Simulation summary

## PdSTe (space group P3m1)
LDA (VWN) results
N(E) within ~0.2 eV of EF: 0.422 states/eV per atom

## WMoN2 (space group Pmm2)
PBEsol results
N(E) within ~0.2 eV of EF: 0.508 states/eV per atom
Fermi velocity averaged over the Fermi surface: 5.614 10⁵ m/s